Calculated properties

a collision-limit estimate on PBE0-D3(BJ) run on gas-phase reaction Hf(OH)3 → Hf(OH)2 + OH (remark: not checked against measurements) finished: log10 of an upper bound on the high-pressure rate constant in s⁻¹ at 200 °C = -41.0, log10 of an upper bound on the high-pressure rate constant in s⁻¹ at 300 °C = -31.0, log10 of an upper bound on the high-pressure rate constant in s⁻¹ at 400 °C = -24.0
a collision-limit estimate on PBE0-D3(BJ) run on gas-phase reaction [Sc(nPr)3]2 → 2 Sc(nPr)3 (remark: not checked against measurements) finished: log10 of an upper bound on the high-pressure rate constant in s⁻¹ at 200 °C = -2.5, log10 of an upper bound on the high-pressure rate constant in s⁻¹ at 300 °C = 1.3, log10 of an upper bound on the high-pressure rate constant in s⁻¹ at 400 °C = 4.0
a collision-limit estimate on CCSD(T)//PBE0-D3(BJ) run on gas-phase reaction Bi(vinyl)3 → Bi(vinyl)2 + vinyl (remark: not checked against measurements) finished: log10 of an upper bound on the high-pressure rate constant in s⁻¹ at 200 °C = -6.7, log10 of an upper bound on the high-pressure rate constant in s⁻¹ at 300 °C = -2.2, log10 of an upper bound on the high-pressure rate constant in s⁻¹ at 400 °C = 1.0
a collision-limit estimate on r2SCAN-D4//PBE0-D3(BJ) run on gas-phase reaction Rh(thd)(cod) → Rh(cod) + thd, cod: 1,5-cyclooctadiene, thd: 2,2,6,6-tetramethyl-3,5-heptanedionato (remark: not checked against measurements) finished: log10 of an upper bound on the high-pressure rate constant in s⁻¹ at 200 °C = -25.9, log10 of an upper bound on the high-pressure rate constant in s⁻¹ at 300 °C = -17.4, log10 of an upper bound on the high-pressure rate constant in s⁻¹ at 400 °C = -11.4
a collision-limit estimate on CCSD(T)//PBE0-D3(BJ) run on the gas-phase reaction SnF3Cl → SnF3 + Cl (remark: not checked against measurements) finished: log10 of an upper bound on the high-pressure rate constant in s⁻¹ at 200 °C = -21.7, log10 of an upper bound on the high-pressure rate constant in s⁻¹ at 300 °C = -15.0, log10 of an upper bound on the high-pressure rate constant in s⁻¹ at 400 °C = -10.3
a collision-limit estimate on ωB97M-V//PBE0-D3(BJ) run on the gas-phase reaction Ru(iPr-amd)3 → Ru(iPr-amd)2 + iPr-amd, iPr-amd: N,N'-diisopropylacetamidinato (remark: not checked against measurements) finished: log10 of an upper bound on the high-pressure rate constant in s⁻¹ at 200 °C = -10.9, log10 of an upper bound on the high-pressure rate constant in s⁻¹ at 300 °C = -5.0, log10 of an upper bound on the high-pressure rate constant in s⁻¹ at 400 °C = -0.9
a collision-limit estimate on ωB97M-V//PBE0-D3(BJ) run on gas-phase reaction [GaCl2(OAc)]2 → 2 GaCl2(OAc) (remark: not checked against measurements) finished: log10 of an upper bound on the high-pressure rate constant in s⁻¹ at 200 °C = 8.7, log10 of an upper bound on the high-pressure rate constant in s⁻¹ at 300 °C = 10.9, log10 of an upper bound on the high-pressure rate constant in s⁻¹ at 400 °C = 12.4
a collision-limit estimate on ωB97M(2)//PBE0-D3(BJ) run on gas-phase reaction AsH2Ph → AsH2 + Ph (remark: not checked against measurements) finished: log10 of an upper bound on the high-pressure rate constant in s⁻¹ at 200 °C = -16.4, log10 of an upper bound on the high-pressure rate constant in s⁻¹ at 300 °C = -10.4, log10 of an upper bound on the high-pressure rate constant in s⁻¹ at 400 °C = -6.1